Simulation summary

r2SCAN+rVV10 run on zinc-blende indium monophosphide, substitutional Mo on the In site finished: d_min(Mo–P), q = +1 = 2.39 Å, Mo off-site displacement, q = +1 = 0.05 Å, d_min(Mo–P), q = -1 = 2.34 Å, Mo off-site displacement, q = -1 = 0.00 Å